compound  space group  system  functional  lattice thermal conductivity along the a axis within a single 100 nm grain [W/m-K]  κL along b in a single 100 nm grain [W/m-K]  κL along c in a single 100 nm grain [W/m-K]
AlY3O6  Cmc21  at 300 K  r²SCAN  3.5  2.9  4.5